Crystal  Space group  Theory  Refractive index at 589 nm (nearly perpendicular to the bc plane)  Refractive index at 589 nm (at 8° from c)  Refractive index at 589 nm (along b)
monoclinic K2TlGdI6  C2  r2SCAN+rVV10 shifted to the HSE06 gap  1.90  1.91  1.92